TiWN [#156], Mo_W, 1 out of 9 by DFT-PBEsol => electronic density of states near the Fermi level (within about 0.4 eV) 0.429 states/eV per atom
MgAgSb [#119], neutral H_i, 24-atom supercell at +1.2% (001) epitaxial strain by DFT (LDA) => electronic density of states near the Fermi level (within about 0.4 eV) 0.178 states/eV per atom
LaPtSi3 [#42] by DFT-PBE => electronic density of states near the Fermi level (within about 0.4 eV) 0.309 states/eV per atom
InBNSb [#156] by TPSS => electronic density of states near the Fermi level (within about 0.4 eV) 0.148 states/eV per atom
Hf6O [#163], neutral H_i, 42-atom supercell by DFT-r2SCAN => electronic density of states near the Fermi level (within about 0.4 eV) 0.525 states/eV per atom
ordered ZrAs1.5P0.5 [#6] by DFT-PBE => electronic density of states near the Fermi level (within about 0.4 eV) 0.195 states/eV per atom, Voigt–Reuss–Hill shear modulus 74.52 GPa, Hill-averaged Young's modulus 183.6 GPa
Hf5GaSn3 [P63/mcm], Sc substituting for Hf (8-fold site), 1 in 20 by DFT-PBEsol => electronic density of states near the Fermi level (within about 0.4 eV) 0.576 states/eV per atom
double perovskite Ba2CaOsO6, neutral v_Ba, 30-atom supercell by DFT (LDA) (remark: doubtful) => electronic density of states near the Fermi level (within about 0.4 eV) 0.460 states/eV per atom
Ga2NAs [#160], neutral H_i, 28-atom supercell by DFT-r2SCAN => electronic density of states near the Fermi level (within about 0.4 eV) 0.146 states/eV per atom
Fe3PdPt3Ni5 [#47] by TPSS => electronic density of states near the Fermi level (within about 0.4 eV) 0.874 states/eV per atom, spin polarisation near the Fermi level -50.86 %, largest on-site spin moment 3.081 Bohr magnetons
PtPdGe2 [#31] by DFT-r2SCAN => electronic density of states near the Fermi level (within about 0.4 eV) 0.267 states/eV per atom
ordered Hf0.5Zr0.25Ti0.25N [#10], neutral Hf_Zr, 32-atom supercell by DFT-r2SCAN => electronic density of states near the Fermi level (within about 0.4 eV) 0.368 states/eV per atom